| compound | space group | case | method | Fermi contact hyperfine coupling a_iso of ¹⁷O [MHz] | anisotropic ¹⁷O hyperfine coupling constant b (A∥ = a + 2b) [MHz] | ¹⁷O quadrupole coupling constant [MHz] | local spin population from Voronoi analysis [electrons] |
|---|---|---|---|---|---|---|---|
| α-quartz silica | P3_221 | Fe-for-Si substitution, charge 0, spin 2, about C2 symmetry, nucleus: O with 2 Si at 1.61 Å, 4.03 Å from the atom with the most spin, mean of 2 alike | DD-PBE0 on HSE06 geometries | -0.32 | -0.35 | -5.27 | 0.004 |
| α-alumina | R-3c | O vacancy, charge +1, spin 1/2, about C2 symmetry, nucleus: O with 4 Al at 1.87 to 1.96 Å, 3.25 Å from the atom with the most spin, mean of 2 alike | PBEsol on HSE06 geometries | -22.9 | -4.54 | 2.51 | 0.039 |